Task: estimate the DFT (r2SCAN) result for MgCrVO4 [Imma].
Answer: formation energy per atom -2.70 eV per atom

Task: estimate the r2SCAN+rVV10 result for the (2-1-13) RbPb12MoS14 surface [R-3].
Answer: surface energy γ 0.40 J/m^2

Task: estimate the r2SCAN+rVV10 result for Sc3CSb [Pm-3m].
Answer: magnetic moment 0.00 μ_B/atom

Q: What does DFT (r2SCAN) give for Hf3NbC3N [Pm-3m]?
A: The ρ is 11.82 g/cc, the decomposition energy ΔEd (compound minus competing phases) is 7 meV atom⁻¹, the cohesive energy (E_coh) is 7.87 eV per atom and the electronic density of states at the Fermi level N(EF) is 0.25 per eV per atom.

Q: What does r2SCAN+U give for copper titanate [P-1]?
A: The computed band-gap energy is 1.34 eV.

Q: What does hybrid DFT (HSE06) give for LiHTeO4 [Pc]?
A: The computed band-gap energy is 4.39 eV.

Task: estimate the r2SCAN0 result for Sr4MgZnPt6F36 [P1].
Answer: magnetic moment 0.00 μ_B/atom

Task: estimate the DFT (r2SCAN) result for Ti2MoSi [F-43m].
Answer: formation energy per atom -0.31 eV per atom

Task: estimate the rev-vdW-DF2 result for the (01-12) surface of SnTe2 [P-3m1].
Answer: surface energy γ 0.33 J/m^2

Q: What does r2SCAN+U give for alpha-chromia?
A: The modulus of rigidity (G) is 120 GPa and the E-modulus is 308 GPa.
Experimentally, it has a shear modulus of 123.2 GPa (α-Al2O3 type (trigonal), single crystal, 293 K, Hill average, ultrasonic pulse) and a Young's modulus of 276 GPa (probably elevated).

Task: estimate the DFT (r2SCAN) result for Ga2HfSe2S2 [R3m].
Answer: magnetic moment 0.00 μ_B/atom

Task: estimate the DFT (r2SCAN) result for Ni5CdB4 [C2/m].
Answer: magnetic moment 0.00 μ_B/atom

Q: What does hybrid DFT (HSE06) give for ternary skutterudite Ge3Ir2S3?
A: The computed Eg (direct) is 1.82 eV.

Task: estimate the G0W0 from r2SCAN result for BiMgTaO6 [P42nm].
Answer: computed G₀W₀ quasiparticle band gap 2.89 eV

Q: What does hybrid DFT (HSE06) give for SnSi2O6 [C2]?
A: The computed Eg (direct) is 5.53 eV and the computed band-gap energy (incl. SOC) is 5.32 eV.

Q: What does DFT (r2SCAN) give for CuGeAsS [R3m]?
A: The modulus of rigidity (G) is 40 GPa and the E-modulus is 102 GPa.

Q: What does DFT (r2SCAN) give for MgZn2In3Al4SnSbN12 [P1]?
A: The K0 is 163 GPa.

Q: What does r2SCAN+rVV10 give for ZrCu2As2 [Pnma]?
A: The formation energy per atom is -0.48 eV per atom.

Task: estimate the r2SCAN+rVV10 result for the (101) InSb2Se3S3 surface [Cm].
Answer: surface energy γ 0.23 J/m^2

Q: What does r2SCAN+rVV10 give for Ba5Hf2S11 [P1]?
A: The V/N is 27.9 Å3/atom.

Task: estimate the DFT (r2SCAN) result for K3LiPr4Pd24O32 [Imm2].
Answer: ρ 7.87 g/cc and decomposition energy ΔEd (compound minus competing phases) 3 meV atom⁻¹

Task: estimate the G0W0 with spin-orbit coupling result for NH4CdCl3-type rubidium tin iodide.
Answer: computed band-gap energy 1.68 eV

Task: estimate the DFT (r2SCAN) result for Ni6GeP2 [P-62c].
Answer: K0 202 GPa

Task: estimate the DFT (r2SCAN) result for Rb2Sr2GeNb2O10 [Ccce].
Answer: ρ 5.38 g/cc, decomposition energy ΔEd (compound minus competing phases) 21 meV atom⁻¹ and cohesive energy (E_coh) 5.70 eV per atom

Task: estimate the r2SCAN+rVV10 result for Cs2MoTeF12 [P1].
Answer: ρ 4.26 g/cc, decomposition energy ΔEd (compound minus competing phases) 27 meV atom⁻¹ and cohesive energy (E_coh) 4.04 eV per atom

Q: What does hybrid DFT (HSE06) give for AgAuAl2O4 [P2/m]?
A: The computed Eg (direct) is 2.74 eV and the computed band-gap energy (incl. SOC) is 1.98 eV.

Q: What does DFT (r2SCAN) give for the (001) Er6Cu2Al surface [Immm]?
A: The surface energy γ is 1.30 J/m^2.

Task: estimate the hybrid DFT (HSE06) result for Bi25BO40 [P23].
Answer: computed band-gap energy 1.87 eV

Q: What does DFT (r2SCAN) give for the (331) surface of Ni2MnGa [Fm-3m]?
A: The WF is 4.37 eV.

Q: What does DFT (r2SCAN) give for the (20-21) C14 W2Co3Si surface?
A: The surface energy γ is 2.96 J/m^2.

Q: What does DFT (r2SCAN) give for Ca2PbZrO6 [P21/c]?
A: The formation energy per atom is -2.77 eV per atom.

Task: estimate the DFT (r2SCAN) result for magnesium scandium selenide [P21/c].
Answer: K0 56 GPa